DFT results

compound  space group  case  method  remark  result
α-quartz GeO2  P3121  vacancy of Ge, charge -4, atom: O with 2 Ge at 1.75 to 1.92 Å, part of the defect  r2SCAN ΔSCF  such values missed their lab check; an unsure alignment  ΔE_B(O 1s) relative to the perfect crystal -3.36 eV; initial-state component of the oxygen 1s XPS chemical shift, referenced to the defect-free host -3.14 eV
bare a-InGaZnO4 surface  -  O atom (bonded to C and Si; O-C 1.42 Å, O-Si 1.64 Å) of intact adsorbed Si(OEt)4, surface coverage 0.86 nm⁻²  HSE06 ΔSCF on r2SCAN+rVV10 geometries  not checked against measurements; one small patch, and a learned potential made the glass; at best metastable, as a reacted form is lower  O 1s core-level shift relative to O bonded to C and Si in gas-phase TEOS 0.08 eV
amorphous indium gallium zinc oxide with an atomic ratio of In:Ga:Zn = 2:1:1  -  O atom (of a hydroxyl; neighbours Ga at 1.94 Å (which has 5 O), In at 2.20 Å (6 O); H at 0.985 Å; 0.99 Å from the defect) at interstitial H (charge -1; as a hydroxyl; nearest metals Ga at 2.5 Å, Ga at 2.6 Å, In at 2.7 Å, In at 2.7 Å and In at 2.8 Å)  r2SCAN ΔSCF  a learned potential made the glass; metals trap two of the electrons, and in HSE06 such forms are almost never as stable as charge +1; includes a lasting rearrangement of the glass; without the cell's charged background, about 0.2 eV higher per unit of positive charge  O 1s binding energy relative to the average for oxygen in the defect-free film 0.63 eV
monoclinic HfO2  P21/c  Zr on Hf's site next to interstitial O, charge -2, atom: O with 1 Zr at 2.08 Å, 2 Hf at 2.11 to 2.17 Å and 6 O at 2.34 to 2.70 Å, part of the defect  PBEsol ΔSCF on r2SCAN geometries  such values missed their lab check  O 1s XPS chemical shift vs. the mean of all oxygen sites in the defect-free crystal -1.44 eV
alpha-quartz SiO2  P3221, #154  Y_{Si}, charge -1, atom: O with 1 Si at 1.57 Å and 1 Y at 2.09 Å, 2.1 Å from the defect  PBEsol ΔSCF on r2SCAN geometries  such values missed their lab check  ΔE_B(O 1s) relative to the perfect crystal -2.82 eV
HfZrO4  Pc  Ga on Hf's site, polar orthorhombic phase, Hf and Zr in alternate (001) planes, charge -1, atom: O with 1 Hf at 2.03 Å and 2 Zr at 2.03 to 2.14 Å, 2.7 Å from the defect  HSE06 ΔSCF on r2SCAN geometries  such values missed their lab check  oxygen 1s core-electron binding energy minus its value at the same site in the defect-free lattice -0.67 eV; O 1s XPS chemical shift vs. the mean of all oxygen sites in the defect-free crystal -0.42 eV
monoclinic ZrO2  -  (Va_{Zr} + H_{i}) complex, charge -3, atom: O with 3 Zr at 2.04 to 2.17 Å, 2.4 Å from the defect  r2SCAN ΔSCF  such values missed their lab check  oxygen 1s core-electron binding energy minus its value at the same site in the defect-free lattice -1.21 eV; O 1s XPS chemical shift vs. the mean of all oxygen sites in the defect-free crystal -0.98 eV; O 1s initial-state CLS vs. the equivalent site in defect-free bulk -1.17 eV; core-hole screening component of the oxygen 1s XPS chemical shift vs. the same crystallographic site in the defect-free crystal -0.04 eV
amorphous Al2O3 film on amorphous InGaZnO4  -  O atom (bonded to 1 H at 0.97 Å, 1 Al at 1.94 Å and 1 Ga at 1.95 Å; bonded to the added H; 0.8 Å into the amorphous InGaZnO4 from the interface) at a Ga vacancy with added 2 H (charge +1; 2.0 Å into the amorphous InGaZnO4 from the interface) in a stack  HSE06 ΔSCF  atoms' shifts narrowly missed their lab check; one small model of the interface; includes a wider rearrangement of the stack; a lower structure may be missing  O 1s binding energy shift with respect to the same atom without the defect 1.70 eV
hydroxylated w-ZnO(0001) with a bridging OH coverage of 5.6 nm⁻²  -  surface O atom (bonded to H and 3 Zn; level with the surface's top heavy atom; one of 6 alike)  PBEsol ΔSCF on r2SCAN+rVV10 geometries  the slab has an unscreened polarization field; the slab's own field lowers the top's lines by roughly 0.2 eV against the substrate's  ΔBE(O 1s) vs. the substrate peak 1.16 eV
a-In-Zn-O (cation ratio In:Zn = 1:3)  -  O atom (neighbours Zn at 1.89 Å (which has 4 O), Zn at 1.90 Å (4 O), Zn at 1.93 Å (4 O)), non-defective cell, melt-quench realization 3  HSE06 ΔSCF on r2SCAN geometries  not checked against measurements; a learned potential made the glass  O 1s binding energy relative to the average for oxygen in the defect-free film -0.43 eV
aluminum-doped HfO2/SiO2 on (001) silicon  -  O atom (bonded to 1 Si at 1.60 Å and 1 Al at 1.80 Å with an angle of 141°; 0.7 Å into the amorphous HfO2 from the SiO2/HfO2 interface nearest the channel's upper face) in a stack  HSE06 ΔSCF  atoms' shifts narrowly missed their lab check; one small model of the interface; includes this model's interface dipole  O 1s binding energy shift with respect to the average peak position within the amorphous SiO2 on the upper surface of the channel -0.52 eV
amorphous HfO2 film on amorphous SiO2  -  O atom (bonded to 3 Hf at 2.08 to 2.13 Å; 2.1 Å from the defect's centre; 5.2 Å into the amorphous HfO2 from the interface) at an O vacancy (charge +2; 5.5 Å into the amorphous HfO2 from the interface) in a stack  PBEsol ΔSCF on HSE06 geometries  atoms' shifts narrowly missed their lab check; one small model of the interface  ΔBE(O 1s) vs. the interior mean of defect-free amorphous HfO2 0.33 eV; initial-state (IS) core-level shift ΔE_IS of O 1s, with the mean binding energy inside the defect-free amorphous HfO2 taken as zero 0.38 eV; final-state contribution to the O 1s core-level shift relative to the mean line inside defect-free amorphous HfO2 -0.05 eV
SiO2 on Si(001)  -  O atom (bonded to 2 Si at 1.64 to 1.66 Å with an angle of 134°; 2.7 Å from the defect's centre; 3.1 Å into the amorphous SiO2 from the interface) at an O vacancy (charge 0; 5.3 Å into the amorphous SiO2 from the interface) in a stack  HSE06 ΔSCF  atoms' shifts narrowly missed their lab check; one small model of the interface  ΔBE(O 1s) vs. the interior mean of defect-free amorphous SiO2 -0.50 eV
amorphous HfO2 sandwiched between TiN(001) electrodes with 5.2 additional O atoms/nm²  -  O atom (bonded to 3 Hf at 2.03 to 2.23 Å; 2.6 Å from the defect's centre; 4.5 Å into the amorphous HfO2 from the electrode's outer plane) at an O vacancy (4.2 Å into the amorphous HfO2 from the electrode's outer plane) in a stack  r2SCAN ΔSCF  atoms' shifts narrowly missed their lab check; one small model of the interface; the stack has a lower, rebuilt form; includes a wider rearrangement of the stack; atoms move off their sites; the defect has rebonded away from its first site  O 1s binding energy shift with respect to the same atom without the defect 1.00 eV
surface-hydroxylated (0001) α-Al2O3 (areal density of bridging OH = 15.3 nm⁻²)  -  O atom (in C2H6AlO3; bonded to 2 O) of the adsorbed product of the step O-AlMe2* + O3 → O-AlMe(OOOMe)* (earlier: AlMe3 monomer binds at O-H and loses Me as CH4), surface coverage 0.73 nm⁻²  r2SCAN ΔSCF on r2SCAN+rVV10 geometries  not checked against measurements; the product may have lower forms; less sure, as electrons probably drifted into a level that the hole pulls down  core-level O 1s binding-energy shift (relative to O bonded to 2 O in gaseous O3) -8.79 eV; final-state (screening) part of the O 1s shift (relative to O bonded to 2 O in gaseous O3) -2.36 eV
SnO2(110) (rutile, clean surface)  -  O atom (in ClMoO2; bonded to Mo, and to Sn of the surface) of the adsorbed product of the step MoO2Cl2 → MoO2Cl* + Cl*, surface coverage 0.78 nm⁻²  r2SCAN ΔSCF on r2SCAN+rVV10 geometries  not checked against measurements; the product may have lower forms; less sure, as electrons probably drifted into a level that the hole pulls down  O 1s CLS vs. Mo-bonded O in gas-phase MoO2Cl2 -1.21 eV; electronic relaxation part of the oxygen 1s XPS shift, referenced to O attached to Mo in MoO2Cl2 vapour -1.64 eV
amorphous HfO2 film on amorphous InGaZn4O7  -  O atom (bonded to 1 H at 0.97 Å, 1 Zn at 1.98 Å and 1 Hf at 2.24 Å; bonded to the added H; 1.2 Å into the amorphous InGaZn4O7 from the interface) at an O vacancy with added NH (charge +4; 0.4 Å into the amorphous InGaZn4O7 from the interface) in a stack  HSE06 ΔSCF  atoms' shifts narrowly missed their lab check; one small model of the interface; includes a wider rearrangement of the stack; atoms move off their sites; the passivant doesn't stay bonded at the defect  O 1s binding energy shift with respect to the same atom without the defect 2.39 eV
a-In-Ga-O (cation ratio In:Ga = 3:1)  -  O atom (neighbours In at 2.12 Å (which has 5 O), In at 2.15 Å (6 O), In at 2.31 Å (5 O), In at 2.33 Å (5 O); 2.76 Å from the defect) at an O vacancy holding one H (charge +1; as H on metal; the missing O was bonded to 3 In and 1 Ga; nearest metals In at 2.0 Å, In at 2.2 Å, In at 2.3 Å, Ga at 2.9 Å and In at 3.7 Å)  LAK ΔSCF on r2SCAN geometries  not checked against measurements; a learned potential made the glass; without the cell's charged background, about 0.2 eV higher per unit of positive charge  O 1s binding energy relative to the average for oxygen in the defect-free film -0.12 eV
Ti3AlC(001)/monoclinic HfO2(001)/Ti3AlC(001)  -  O atom (bonded to 1 Ti at 1.90 Å and 2 Hf at 2.02 to 2.04 Å; 1.8 Å into the monoclinic HfO2(001) from the electrode's outer plane) in a stack  PBEsol ΔSCF on r2SCAN geometries  atoms' shifts narrowly missed their lab check; one small model of the interface; the stack's own moments are left out; the shift's zero is unsure by a few tenths of an eV  O 1s core-electron binding energy shift (ΔCEBE), zeroed at the mean 3 to 5.5 Å from the metal in the monoclinic HfO2(001) layer -0.65 eV; O 1s core-level shift in the initial-state approximation, relative to the average for atoms 3 to 5.5 Å from the metal in monoclinic HfO2(001) -0.32 eV; ΔBE_final-state(O 1s) (reference: mean line in m-HfO2(001), 3–5.5 Å from the metal) -0.33 eV
orthorhombic Hf0.5Zr0.5O2 between TiN(111) electrodes  -  O atom (bonded to 2 Zr at 2.14 to 2.37 Å and 2 Hf at 2.14 to 2.15 Å; 3.3 Å from the defect's centre; 3.9 Å into the orthorhombic Hf0.5Zr0.5O2 from the electrode's outer plane that the polarization points away from) at N on O's site (1.4 Å outside the electrode's outer plane that the polarization points away from) in a stack  LAK ΔSCF on r2SCAN geometries  atoms' shifts narrowly missed their lab check; one small model of the interface; the stack's own moments are left out; the shift's zero is unsure by a few tenths of an eV  core-level O 1s binding-energy shift (relative to the mean line 3 to 5.5 Å from the metal in the orthorhombic Hf0.5Zr0.5O2 without the defect) 0.13 eV
amorphous HfO2 on amorphous Al2O3  -  mean line of the regular O atoms inside the amorphous Al2O3 in a stack  r2SCAN ΔSCF on HSE06 geometries  one small model of the interface; the band offset between the layers probably has the wrong sign  O 1s XPS peak shift towards higher binding energy from the average position inside the amorphous HfO2 0.84 eV
amorphous indium gallium zinc oxide with an atomic ratio of In:Ga:Zn = 2:2:1  -  O atom (neighbours Ga at 1.84 Å (which has 4 O), In at 2.11 Å (5 O), In at 2.16 Å (5 O)), non-defective cell, melt-quench realization 4  r2SCAN ΔSCF  not checked against measurements; a learned potential made the glass  O 1s binding energy relative to the average for oxygen in the defect-free film -0.14 eV
amorphous Ga2O3  -  O atom (neighbours Ga at 1.85 Å (which has 5 O), Ga at 1.88 Å (4 O), Ga at 1.90 Å (4 O); 2.42 Å from the defect) at an O vacancy holding one H (charge -1; as H on metal; the missing O was bonded to 4 Ga; nearest metals Ga at 1.9 Å, Ga at 2.1 Å, Ga at 2.2 Å, Ga at 2.3 Å and Ga at 3.2 Å)  LAK ΔSCF on r2SCAN geometries  not checked against measurements; a learned potential made the glass; metals trap two of the electrons, and in HSE06 such forms are almost never as stable as charge +1; without the cell's charged background, about 0.2 eV higher per unit of positive charge  O 1s binding energy relative to the average for oxygen in the defect-free film 0.54 eV
pristine Co(0001)  -  O atom (bonded to C, and to Co of the surface) of intact adsorbed HCOOH, surface coverage 1.19 nm⁻²  RPBE ΔSCF on r2SCAN+rVV10 geometries  not checked against measurements  ΔBE(O 1s) vs. O bonded to C in HCOOH(g) (adsorbate-free surface work function Φ added) -1.92 eV